formula, space group, method, result
triclinic C9H13Cl2N3O, "P-1, no. 2", r²SCAN+SOC, valence spin splitting 0.00 meV; valence spin splitting coefficient α 0.00 eV Å; conduction spin splitting 0.00 meV; conduction spin splitting coefficient α 0.00 eV Å
monoclinic Na2Sc2ZrS6, "C2/m, no. 12", r²SCAN+SOC, valence spin splitting 0.00 meV; valence spin splitting coefficient α 0.00 eV Å; conduction spin splitting 0.00 meV; conduction spin splitting coefficient α 0.00 eV Å
monoclinic C20H14Br2, "P2_1/c, no. 14", r²SCAN+SOC, valence spin splitting 0.00 meV; valence spin splitting coefficient α 0.00 eV Å; conduction spin splitting 0.00 meV; conduction spin splitting coefficient α 0.00 eV Å
triclinic C16H2Br2F10N4, "P-1, no. 2", r²SCAN+SOC, valence spin splitting 0.00 meV; valence spin splitting coefficient α 0.00 eV Å; conduction spin splitting 0.00 meV; conduction spin splitting coefficient α 0.00 eV Å
orthorhombic Cs2LiGeBr5, "Cmc2_1, no. 36", r²SCAN+SOC, valence spin splitting 9 meV; conduction spin splitting 0.00 meV
tetragonal silver difluoride (AgF2), "I4/mcm, no. 140", r²SCAN+SOC, valence spin splitting 0.00 meV; valence spin splitting coefficient α 0.00 eV Å; conduction spin splitting 0.00 meV; conduction spin splitting coefficient α 0.00 eV Å
orthorhombic CsK2AuO2, "Pnma, no. 62", r²SCAN+SOC, valence spin splitting 0.00 meV; valence spin splitting coefficient α 0.00 eV Å; conduction spin splitting 0.00 meV; conduction spin splitting coefficient α 0.00 eV Å
Ba2SrAl2Sb4, C2/m, r²SCAN+SOC, valence spin splitting 0.00 meV; valence spin splitting coefficient α 0.00 eV Å; conduction spin splitting 0.00 meV; conduction spin splitting coefficient α 0.00 eV Å
C8H15N3O3S, P-1, r²SCAN+SOC, valence spin splitting 0.00 meV; valence spin splitting coefficient α 0.00 eV Å; conduction spin splitting 0.00 meV; conduction spin splitting coefficient α 0.00 eV Å
RuAsSe, P21, r²SCAN+SOC, valence spin splitting 0.00 meV; valence spin splitting coefficient α 0.06 eV Å; conduction spin splitting 72 meV
tetragonal tricadmium silicate (Cd3SiO5), "P4/nmm, no. 129", r²SCAN+SOC, valence spin splitting 0.00 meV; valence spin splitting coefficient α 0.00 eV Å; conduction spin splitting 0.00 meV; conduction spin splitting coefficient α 0.00 eV Å
CaGaO2Br, C2/m, r²SCAN+SOC, valence spin splitting 0.00 meV; valence spin splitting coefficient α 0.00 eV Å; conduction spin splitting 0.00 meV; conduction spin splitting coefficient α 0.00 eV Å
trigonal AgMgAlCl6, "P-31c, no. 163", r²SCAN+SOC, valence spin splitting 0.00 meV; valence spin splitting coefficient α 0.00 eV Å; conduction spin splitting 0.00 meV; conduction spin splitting coefficient α 0.00 eV Å
Cs2NaLi3Sb2, Pm, r²SCAN+SOC, valence spin splitting 0.00 meV; valence spin splitting coefficient α 0.17 eV Å; conduction spin splitting 0.00 meV
monoclinic LiZnBr3, "P2_1/m, no. 11", r²SCAN+SOC, valence spin splitting 0.00 meV; valence spin splitting coefficient α 0.00 eV Å; conduction spin splitting 0.00 meV; conduction spin splitting coefficient α 0.00 eV Å
hexagonal molybdenum dinitride (MoN2), "P6_3/mmc, no. 194", r²SCAN+SOC, valence spin splitting 0.00 meV; valence spin splitting coefficient α 0.00 eV Å; conduction spin splitting 0.00 meV; conduction spin splitting coefficient α 0.00 eV Å